First-principles data

| compound | space group | theory | remark | E_f [eV per atom] |
|---|---|---|---|---|
| FePdPt2 | P4/mmm, no. 123 | N12 | - | -0.12 |
| Ge3S3Se2Te | P3m1 | r²SCAN+rVV10 | - | -0.19 |
| GaIn4As3N2 | Imm2 | r²SCAN+SOC | doubtful: it includes the strain energy of another functional's geometry | -0.19 |
| CsScSeTe | R3m | PET-OMat-S (machine-learned potential) | - | -1.39 |
| TiSn2S6 | P-31m | HSE06+D3(BJ) | - | -0.86 |
| KMgBiBr6 | P312 | PET-OMat-S (machine-learned potential) | - | -1.38 |
| Mg3PCl3 | Pm, no. 6 | BEEF-vdW | - | -1.46 |
| Ag2ScGaSSe3 | P1, no. 1 | r²SCAN+D3(BJ)-ATM+SOC | - | -0.86 |
| Pt2AuZn | Pmm2 | DFT-r2SCAN | - | -0.23 |
| Cs3TaSe2Po2 | Fmm2 | DFT-PBEsol | - | -0.83 |
| TiCuAl4 | P3m1, no. 156 | PET-OMAD-S (machine-learned potential) | - | -0.05 |
| NaOsF6 | R-3m, no. 166 | DFT-PBEsol | - | -2.06 |
| SnNbAsO6 | P312, no. 149 | DFT-r2SCAN | - | -1.87 |
| MgZr3 | P-6m2, no. 187 | DFT-PBEsol | - | 0.04 |
| ZrNi2Si2 | I4/mmm, no. 139 | DFT-HSE06 | - | -0.88 |
| Ba2GaVO6 | Fm-3m | DFT (LDA) | - | -2.84 |
| MnPtNi2N | P4/mmm, no. 123 | DFT-PBEsol | - | -0.21 |
| Al2SeSBr2 | P-1, no. 2 | MACE-MPA-0+D3(BJ) (machine-learned potential) | - | -1.19 |
| SrMgC4 | Cmmm | SCAN | - | 0.11 |
| Sn4HgSeTe4 | R3m, no. 160 | r²SCAN+rVV10 | - | -0.26 |
| Ti6P | P-31m, no. 162 | DFT (LDA) | doubtful: it includes the strain energy of another functional's geometry | -0.21 |
| Cu2ZnGeTe2Se2 | P1 | DFT-PBEsol | - | -0.23 |
| Sb2O2S | C2/c, no. 15 | DFT-PBEsol | - | -0.88 |
| RhAu2Zn3 | P4/mmm, no. 123 | MACE-MPA-0 (machine-learned potential) | - | -0.30 |
| BaNi2Si | R-3m, no. 166 | MACE-MPA-0 (machine-learned potential) | - | -0.43 |
| Sr6ZrO8 | Fm-3m | DFT (LDA) | doubtful: it includes the strain energy of another functional's geometry | -3.29 |
| LaNi3Zn2 | Cmmm, no. 65 | MACE-MPA-0 (machine-learned potential) | - | -0.35 |
| ordered In0.75Ga0.25P0.75As0.25 | Cm, no. 8 | DFT-r2SCAN | - | -0.38 |
| SrAl2GaGe | Imm2, no. 44 | DFT-PBEsol | - | -0.32 |
| Li2WOF5 | Cm, no. 8 | DFT-PBEsol | - | -2.64 |
| RbKH2Cl4 | I422 | PET-OMat-S+D3(BJ) (machine-learned potential) | - | -1.52 |
| ordered BeZn0.5Hg0.5Se2 | I-4, no. 82 | DFT-r2SCAN | - | -0.72 |